DFT results

rev-vdW-DF2 predicts that MoOF4(ads) on H-precovered Mo(110) with an H areal density of 10.7 × 10^14 cm⁻² (supercell area of 1.12 nm²) has a shortest adsorbate-surface Mo-Mo bond length of 2.66 Å, a smallest bond length between F of the adsorbate and Mo of the surface of 2.10 Å, a smallest bond length between O of the adsorbate and Mo of the surface of 2.07 Å, a largest Mo-F bond length inside the adsorbate of 2.04 Å and a Mo–O bond length in the adsorbate of 2.07 Å.